Computed values

DD-r2SCANH with spin-orbit coupling run on sodium hexafluorobismuthate (R-3) finished: DD-r²SCANH direct–fundamental gap difference Eg,dir − Eg = 0.01 eV
DD-r2SCANH with spin-orbit coupling run on TlZnCl3 (Cmcm) finished: DD-r²SCANH direct–fundamental gap difference Eg,dir − Eg = 0.42 eV
DD-r2SCANH with spin-orbit coupling run on Ba3Pb2O7 (Cmcm) finished: DD-r²SCANH direct–fundamental gap difference Eg,dir − Eg = 0.00 eV
DD-r2SCANH with spin-orbit coupling run on Pb3S2I2 (C2/m) finished: DD-r²SCANH direct–fundamental gap difference Eg,dir − Eg = 0.00 eV
DD-r2SCANH with spin-orbit coupling run on Sr2CaBr6 (Pnma) finished: DD-r²SCANH direct–fundamental gap difference Eg,dir − Eg = 0.00 eV
DD-r2SCANH with spin-orbit coupling run on LiTlO2 (I41/amd) finished: DD-r²SCANH direct–fundamental gap difference Eg,dir − Eg = 1.29 eV
DD-r2SCANH with spin-orbit coupling run on K2ThCl6 (I4/m) finished: DD-r²SCANH direct–fundamental gap difference Eg,dir − Eg = 0.09 eV
DD-r2SCANH with spin-orbit coupling run on CsRbZrF6 (R3) finished: DD-r²SCANH direct–fundamental gap difference Eg,dir − Eg = 0.02 eV
DD-r2SCANH with spin-orbit coupling run on Hf2TeO6 (C2/c) finished: DD-r²SCANH direct–fundamental gap difference Eg,dir − Eg = 0.01 eV
DD-r2SCANH with spin-orbit coupling run on Fe2SeS3 (Pm) finished: DD-r²SCANH direct–fundamental gap difference Eg,dir − Eg = 0.46 eV
DD-r2SCANH with spin-orbit coupling run on Nowotny–Juza lithium zinc nitride finished: DD-r²SCANH direct–fundamental gap difference Eg,dir − Eg = 0.00 eV
DD-r2SCANH run on beryllium polyphosphate (C2/m) finished: DD-r²SCANH direct–fundamental gap difference Eg,dir − Eg = 0.00 eV
DD-r2SCANH run on perovskite potassium magnesium trifluoride finished: DD-r²SCANH direct–fundamental gap difference Eg,dir − Eg = 0.28 eV
DD-r2SCANH with spin-orbit coupling run on Tl2Te3 (C2/c) finished: DD-r²SCANH direct–fundamental gap difference Eg,dir − Eg = 0.24 eV
DD-r2SCANH with spin-orbit coupling run on NaLaHf2O6 (R3) finished: DD-r²SCANH direct–fundamental gap difference Eg,dir − Eg = 0.00 eV
DD-r2SCANH run on KHP2O6 (P1) finished: DD-r²SCANH direct–fundamental gap difference Eg,dir − Eg = 0.00 eV
DD-r2SCANH with spin-orbit coupling run on Cs2Mg(TeO3)2 (R-3m) finished: DD-r²SCANH direct–fundamental gap difference Eg,dir − Eg = 0.05 eV
DD-r2SCANH run on potassium calcium trifluoride (R3c) finished: DD-r²SCANH direct–fundamental gap difference Eg,dir − Eg = 0.02 eV
DD-r2SCANH with spin-orbit coupling run on BiNbO4 (P-1) finished: DD-r²SCANH direct–fundamental gap difference Eg,dir − Eg = 0.01 eV
DD-r2SCANH with spin-orbit coupling run on BaHgO2 (R-3m) finished: DD-r²SCANH direct–fundamental gap difference Eg,dir − Eg = 0.00 eV
DD-r2SCANH with spin-orbit coupling run on Cs2AlF7 (P4/mmm) finished: DD-r²SCANH direct–fundamental gap difference Eg,dir − Eg = 0.15 eV
DD-r2SCANH with spin-orbit coupling run on cubic strontium difluoride (Fm-3m) finished: DD-r²SCANH direct–fundamental gap difference Eg,dir − Eg = 0.05 eV
DD-r2SCANH with spin-orbit coupling run on Rb2HgZnF6 (Fm-3m) finished: DD-r²SCANH direct–fundamental gap difference Eg,dir − Eg = 0.00 eV
DD-r2SCANH with spin-orbit coupling run on caesium metaphosphate (P212121) finished: DD-r²SCANH direct–fundamental gap difference Eg,dir − Eg = 0.03 eV
DD-r2SCANH with spin-orbit coupling run on K3LuBr6 (R-3c) finished: DD-r²SCANH direct–fundamental gap difference Eg,dir − Eg = 0.02 eV
DD-r2SCANH run on dimagnesium titanate (P4122) finished: DD-r²SCANH direct–fundamental gap difference Eg,dir − Eg = 0.00 eV
DD-r2SCANH with spin-orbit coupling run on NaBeAsO4 (Cc) finished: DD-r²SCANH direct–fundamental gap difference Eg,dir − Eg = 0.08 eV
DD-r2SCANH with spin-orbit coupling run on CsAgTe (Pnma) finished: DD-r²SCANH direct–fundamental gap difference Eg,dir − Eg = 0.00 eV
DD-r2SCANH with spin-orbit coupling run on Th2GeO6 (Ccce) finished: DD-r²SCANH direct–fundamental gap difference Eg,dir − Eg = 0.00 eV
DD-r2SCANH with spin-orbit coupling run on gallium orthoniobate (Pnc2) finished: DD-r²SCANH direct–fundamental gap difference Eg,dir − Eg = 0.10 eV
DD-r2SCANH run on Li3Al2(PO4)3 (P1) finished: DD-r²SCANH direct–fundamental gap difference Eg,dir − Eg = 0.12 eV
DD-r2SCANH with spin-orbit coupling run on SrSO4·H2O (C2/c) finished: DD-r²SCANH direct–fundamental gap difference Eg,dir − Eg = 0.00 eV